DFT results

compound, system, method, remark, result
β-Si3N4(10-10) with 4.5 NH2 and 4.5 NH per nm², "etch step (*N)3Si(OH) + H2O(g) → (*N)2Si(OH)2 + *NH (H2O breaking the Si-N back bond, with a neighbouring group of the surface as the proton's relay), 1.32 nm² cell", HSE06-D3(BJ)//r2SCAN+rVV10, -, "calculated gap of the thin slab with its surface states (before the step) 4.81 eV; highest occupied level of the slab (before the step, relative to vacuum) -5.63 eV; lowest unoccupied level of the slab (before the step, relative to vacuum) -0.81 eV; calculated gap of the thin slab with its surface states (with the products adsorbed) 4.90 eV"
dimerized Si(100)-(2×1) with one terminal Si-F bond per dimer atom, "etch step (*Si)2CF2 → the surface without it + CF2(g) (CF2 leaving; once the site has reacted with 1 F2; C in place of the reacting Si atom), A_cell = 1.18 nm²", HSE06-D3(BJ)//r2SCAN+rVV10, "its k-points omit Γ, so the gap may be too wide", "calculated gap of the thin slab with its surface states (before the step) 1.92 eV; highest occupied level of the slab (before the step, relative to vacuum) -7.17 eV; lowest unoccupied level of the slab (before the step, relative to vacuum) -5.25 eV; calculated gap of the thin slab with its surface states (after the step, with any gaseous product gone) 1.33 eV; highest occupied level of the slab (after the step, with any gaseous product gone, relative to vacuum) -7.04 eV; lowest unoccupied level of the slab (after the step, with any gaseous product gone, relative to vacuum) -5.71 eV"
α-quartz SiO2(0001) with 9.7 geminal silanols per nm², "reaction O-H* + WF6 → O-WF5* + HF (first ligand exchange), A_cell = 1.44 nm²", HSE06-D3(BJ)//r2SCAN+rVV10, -, "calculated gap of the thin slab with its surface states (before the step) 7.64 eV; highest occupied level of the slab (before the step, relative to vacuum) -9.30 eV; lowest unoccupied level of the slab (before the step, relative to vacuum) -1.66 eV; calculated gap of the thin slab with its surface states (after the step, with any gaseous product gone) 4.43 eV; highest occupied level of the slab (after the step, with any gaseous product gone, relative to vacuum) -9.39 eV; lowest unoccupied level of the slab (after the step, with any gaseous product gone, relative to vacuum) -4.96 eV"
hydroxylated α-Al2O3(0001) surface bearing 15.3 bridging OH per nm², "reaction O-Si(SiCl3)Cl2* + H2O → O-Si(SiCl3)Cl(OH)* + HCl (co-reactant's ligand exchange; following O-H* + Si2Cl6 → O-Si(SiCl3)Cl2* + HCl; the grafted Si is bonded to one O and two OH of the surface; SiCl3 = trichlorosilyl), A_cell = 1.37 nm²", HSE06-D3(BJ)//r2SCAN+rVV10, -, "calculated gap of the thin slab with its surface states (before the step) 5.51 eV; highest occupied level of the slab (before the step, relative to vacuum) -7.52 eV; lowest unoccupied level of the slab (before the step, relative to vacuum) -2.01 eV; calculated gap of the thin slab with its surface states (after the step, with any gaseous product gone) 5.43 eV; highest occupied level of the slab (after the step, with any gaseous product gone, relative to vacuum) -7.08 eV; lowest unoccupied level of the slab (after the step, with any gaseous product gone, relative to vacuum) -1.65 eV"
"SiC (4H polytype, (000-1) surface, each top C singly H-terminated)", "etch step (*Si)3CH + HF(g) + H2O(g) → (*Si)3CF + H2(g) + H2O(g) (HF replacing H, with H2O as the proton's relay), A_cell = 0.98 nm²", HSE06-D3(BJ)//r2SCAN+rVV10, on the hexagonally stacked one of this polytype's two terraces, "calculated gap of the thin slab with its surface states (before the step) 3.52 eV; highest occupied level of the slab (before the step, relative to vacuum) -4.45 eV; lowest unoccupied level of the slab (before the step, relative to vacuum) -0.93 eV; calculated gap of the thin slab with its surface states (after the step, with any gaseous product gone) 3.46 eV; highest occupied level of the slab (after the step, with any gaseous product gone, relative to vacuum) -4.90 eV; lowest unoccupied level of the slab (after the step, with any gaseous product gone, relative to vacuum) -1.44 eV"
"F/H-terminated GaN(10-10) (one F per surface Ga, one H per surface N)", "etch step *Ga + *NH + HF(g) + NH3(g) → *Ga-F + *NH-H + NH3(g) (HF splitting its H-F bond over Ga and NH, with NH3 as the proton's relay), A_cell = 0.99 nm²", HSE06-D3(BJ)//r2SCAN+rVV10, the saddle covers only a later part of the step, calculated gap of the thin slab with its surface states (at the transition state) 3.85 eV
clean (110) surface of InP, "reaction H2O(g) → OH* + H* (dissociative adsorption; OH goes to the In atom and H to the P atom) at two bonded surface atoms (bare In and bare P), A_cell = 1.47 nm²", HSE06-D3(BJ)//r2SCAN+rVV10, "its k-points omit Γ, so the gap may be too wide", "calculated gap of the thin slab with its surface states (before the step) 2.37 eV; highest occupied level of the slab (before the step, relative to vacuum) -5.83 eV; lowest unoccupied level of the slab (before the step, relative to vacuum) -3.46 eV; calculated gap of the thin slab with its surface states (with the products adsorbed) 2.17 eV"
"Cl-covered Si0.5Ge0.5(100) surface (2×1, 1 Cl on each dimer atom)", "etch step Cl2(g) → Cl (held as an anion, near the surface but with no covalent bond to it) + Cl (on the site's neighbour Ge and the site's own Si), with the surface's Ge-Si (the named bond) parted (the first reaction of Cl2 near the Si-Ge dimer bond of (*Ge)2(*GeCl)SiCl), near the site: one Ge that starts bonded to Cl at 2.16, Si at 2.40, Si at 2.41 and Si at 2.46 Å, 1.22 nm² cell", HSE06-D3(BJ)//r2SCAN+rVV10, "its k-points omit Γ, so the gap may be too wide; one random arrangement of the alloy", "calculated gap of the thin slab with its surface states (before the step) 1.89 eV; highest occupied level of the slab (before the step, relative to vacuum) -6.59 eV; lowest unoccupied level of the slab (before the step, relative to vacuum) -4.69 eV; calculated gap of the thin slab with its surface states (at the transition state) 1.69 eV; calculated gap of the thin slab with its surface states (with the products adsorbed) 1.47 eV"
bare wurtzite ZnO(10-10), "reaction ZrCl4 → ZrCl3* + Cl* (dissociative adsorption), 1.34 nm² cell", r2SCAN+rVV10, -, calculated gap of the thin slab with its surface states (before the step) 1.23 eV; calculated gap of the thin slab with its surface states (at the transition state) 1.29 eV; calculated gap of the thin slab with its surface states (with the products adsorbed) 1.28 eV
fluorinated bixbyite In2O3(111) at 10.1 F/nm², "etch step *InF3 + HF(g) → *InF3-F + H (on 1 O) (HF splitting its H-F bond), at a site with one In that starts bonded to O at 2.09, O at 2.17, O at 2.29, F at 2.11, F at 2.16 and F at 2.24 Å, 1.78 nm² cell", HSE06-D3(BJ)//r2SCAN+rVV10, "one edge is a state of the slab's back; the surface has many forms, and lower ones may exist", "calculated gap of the thin slab with its surface states (before the step) 2.50 eV; highest occupied level of the slab (before the step, relative to vacuum) -8.45 eV; lowest unoccupied level of the slab (before the step, relative to vacuum) -5.96 eV; calculated gap of the thin slab with its surface states (at the transition state) 2.52 eV"